Formula, Symmetry, Case, Method, Remark, Result
MnGaGe, P4/nmm, "Pt substituting for Ge, 1 in 8", r²SCAN, -, density of states within about 0.4 eV of the Fermi level 0.447 states/eV per atom; spin polarisation near the Fermi level 0.54 %; net spin moment of the cell 18.96 μB; largest spin moment on one atom 2.751 μB
ordered Hf₀.₅Zr₀.₅PdCuAl, P-4m2, -, HSEsol, -, density of states within about 0.4 eV of the Fermi level 0.309 states/eV per atom
HfMo₁₄V, Cmmm, -, mBEEF, -, density of states within about 0.4 eV of the Fermi level 0.548 states/eV per atom
Pd₄YZn₈, C2/m, "Al_Zn defect (12-fold site), substitution level 1/16", r²SCAN, -, density of states within about 0.4 eV of the Fermi level 0.407 states/eV per atom
IrTiZn₂, F-43m, -, PBEsol, -, density of states within about 0.4 eV of the Fermi level 0.654 states/eV per atom
Ba₃Nb₂O₉Sc, P-3m1, "neutral Sc_Nb defect, 45-site supercell", MS-PBEl, "doubtful: the average over energy may be far from the value at the Fermi level itself, and can even change the other way", density of states within about 0.4 eV of the Fermi level 0.152 states/eV per atom
C₂SiTi₃ MAX phase, -, -, r²SCAN, -, density of states within about 0.4 eV of the Fermi level 0.302 states/eV per atom
BiGe₂Y₂, P4/mbm, -, PBEsol, -, density of states within about 0.4 eV of the Fermi level 0.567 states/eV per atom
L12 trinickel silicide, -, -, optB86b-vdW, -, density of states within about 0.4 eV of the Fermi level 0.636 states/eV per atom
In₅MgSe₈, I-4m2, "neutral Seᵢ defect, 28-site supercell", HSE06, -, density of states within about 0.4 eV of the Fermi level 0.052 states/eV per atom
AuInNi₂, P4/mmm, -, PBEsol, "doubtful: the average over energy may be far from the value at the Fermi level itself, and can even change the other way", density of states within about 0.4 eV of the Fermi level 0.581 states/eV per atom
Al₆CuNi₃Ru₂, P4mm, -, r2SCAN+SOC, -, density of states within about 0.4 eV of the Fermi level 0.398 states/eV per atom
NiRu, P3m1, -, optB86b-vdW, -, density of states within about 0.4 eV of the Fermi level 1.405 states/eV per atom
Sr3ZnN, R-3m, "Al substituting for Zn, 1 in 7", HSE06, -, density of states within about 0.4 eV of the Fermi level 0.568 states/eV per atom
Ca₅CdCu₂, I4/mcm, -, SG4, -, density of states within about 0.4 eV of the Fermi level 0.702 states/eV per atom
BaAu2InBi, I-4m2, "Cd substituting for In, 1 in 5", HSE06, -, density of states within about 0.4 eV of the Fermi level 0.406 states/eV per atom
Hf₂PdSi₂, Immm, "Al_Si defect, substitution level 1/16", rev-vdW-DF2, -, density of states within about 0.4 eV of the Fermi level 0.550 states/eV per atom
Ti2FeCoSb2, P-4m2, -, r²SCAN, -, density of states within about 0.4 eV of the Fermi level 0.361 states/eV per atom; spin polarisation near the Fermi level -72.35 %; largest spin moment on one atom 1.820 μB
As₃InPd₄Sr₂, C222, "Co_Pd defect (site 1 of 3), substitution level 1/12", PBEsol, -, density of states within about 0.4 eV of the Fermi level 0.556 states/eV per atom; spin polarisation near the Fermi level -5.17 %; net spin moment of the cell 1.075 μB; largest spin moment on one atom 0.944 μB
Zr2NiGeSi, C2/m, -, r2SCAN+rVV10, -, density of states within about 0.4 eV of the Fermi level 0.507 states/eV per atom
Ag7Al3, P1, "neutral Ag vacancy (site 5 of 7), 30-atom cell", HSE03, -, density of states within about 0.4 eV of the Fermi level 0.252 states/eV per atom
AuNb₃Ta₂, Cmmm, -, optB88-vdW, -, density of states within about 0.4 eV of the Fermi level 0.988 states/eV per atom
Ti3Pd5, P4/mmm, -, WC, -, density of states within about 0.4 eV of the Fermi level 0.789 states/eV per atom
OY₄, Pm-3m, -, HISS, -, density of states within about 0.4 eV of the Fermi level 1.097 states/eV per atom